{"formula": "CO/(2×2)-O/Ru(0001) with a quarter monolayer of hcp-site O", "case": "intact molecule, surface coverage 0.99 nm^-2", "xc": "rev-vdW-DF2", "shortest bond from adsorbate C to surface Ru [Å]": 1.90}